First-principles data

formula  space group  system  method  remark  formation energy [eV]
As5 B1 Ga4  I-4, tetragonal  neutral arsenic vacancy (next to 4 Ga), relative to the pure elements, supercell of 40 atoms  HSE  doubtful: it includes the strain energy of another functional's geometry  3.76
Al1 As1 B5 P5  Pm, monoclinic  neutral phosphorus vacancy (site 2 of 5), relative to the pure elements, supercell of 24 atoms  vdW-DF2  doubtful: it includes the strain energy of another functional's geometry  5.44
LaRh2CoGa4  R-3m  neutral Rh vacancy, 32-atom cell, from the pure elements  r²SCAN  -  1.79
Ti3Pt5  P4/mmm  neutral Pt vacancy (next to 2 Pt and 8 Ti), 32-atom cell, Pt-rich  HSE  doubtful: it includes the strain energy of another functional's geometry  2.89
Al3 Au1 Rh2 Zr3  P-62m, hexagonal  neutral interstitial nitrogen, relative to the pure elements, supercell of 27 atoms  r2SCAN+SOC  doubtful: it includes the strain energy of another functional's geometry  -0.91
C14 Laves phase BaMg2  -  neutral magnesium vacancy (12-fold site), Ba-rich case, periodic cell with 36 atoms  r²SCAN  -  0.68
Nb4 Si3 Ta1  C2/c, monoclinic  neutral niobium vacancy, relative to the pure elements, supercell of 32 atoms  SevenNet-l3i5 (machine-learned potential)  -  2.65
Ge1 Si1 Ti4  P4/mcc, tetragonal  neutral germanium vacancy, relative to the pure elements, supercell of 24 atoms  HSE  doubtful: it includes the strain energy of another functional's geometry  3.01
Ag2 Ba1 Ga1 Ge1  P4/nmm, tetragonal  neutral gallium vacancy, relative to the pure elements, supercell of 30 atoms  HSE  doubtful: it includes the strain energy of another functional's geometry  0.76
Ni1 Rh5 S8  I-4m2, tetragonal  neutral rhodium vacancy (4-fold site), relative to the pure elements, supercell of 28 atoms  rSCAN  doubtful: it includes the strain energy of another functional's geometry  1.46
Ca2 Mn1 O6 Sb1  C2/m, monoclinic  neutral antisite manganese on the calcium sublattice, relative to the pure elements, supercell of 40 atoms  r²SCAN  not the ground state  3.52
Bi8 Ca4 Ni3  P-4m2, tetragonal  neutral bismuth vacancy (site 1 of 4), relative to the pure elements, supercell of 30 atoms  r2SCAN+rVV10  doubtful: the cells may differ in a second way, such as a distortion that only some of them made, so their differences needn't come from the stated change  0.79
Al2 Co2 Ir1 Mn2 Rh1  P-4m2, tetragonal  neutral antisite cobalt on the aluminum sublattice, relative to the pure elements, supercell of 32 atoms  BEEF-vdW  doubtful: it includes the strain energy of another functional's geometry  2.32
La3SbO7  Cmcm  neutral H interstitial, 44-atom cell, from the pure elements  r²SCAN  doubtful: the cell isn't fully relaxed  1.65
Ga6 In1 P7  R3, rhombohedral  neutral phosphorus vacancy (site 3 of 3), relative to the pure elements, supercell of 28 atoms  r²SCAN  -  3.53
C1 Ge1 Si8  Cm, monoclinic  neutral antisite germanium on the silicon sublattice (site 3 of 8), relative to the pure elements, supercell of 60 atoms  r2SCAN+SOC  doubtful: it includes the strain energy of another functional's geometry  0.07
Ag2 Pd9 Sn1  P4/mmm, tetragonal  neutral palladium vacancy (site 3 of 4), relative to the pure elements, supercell of 24 atoms  r2SCAN-L  doubtful: it includes the strain energy of another functional's geometry  1.08
ZnO (zinc oxide)  R3m, rhombohedral  neutral oxygen vacancy (site 1 of 3), O-rich case, periodic cell with 24 atoms  r2SCAN+D3(BJ)  -  4.26
La3SO3  R-3  neutral Cu interstitial, 28-atom cell, from the pure elements  r2SCAN+D3(BJ)  doubtful: the run may have ended in a false, metastable or unconverged electronic or spin state  0.99
Al9 Ca2 La1  C2/m, monoclinic  neutral lanthanum self-interstitial, relative to the pure elements, supercell of 36 atoms  optB88-vdW  doubtful: it includes the strain energy of another functional's geometry  3.03
In1 O2 Sc3  Pmmn, orthorhombic  neutral scandium self-interstitial, relative to the pure elements, supercell of 24 atoms  r²SCAN  -  3.91
Co1 Ga1 V2  P4/mmm, tetragonal  neutral gallium vacancy, relative to the pure elements, supercell of 32 atoms  HSE  doubtful: it includes the strain energy of another functional's geometry  3.30
Ca2Pt4ZnSn3  P-4m2  neutral Sn vacancy (4-fold site), 30-atom cell, from the pure elements  r2SCAN+SOC  doubtful: it includes the strain energy of another functional's geometry  2.18
Bi2 Na1 O6 Ru1  R3, rhombohedral  neutral antisite ruthenium on the bismuth sublattice (site 1 of 2), relative to the pure elements, supercell of 30 atoms  SCAN  doubtful: it includes the strain energy of another functional's geometry  1.20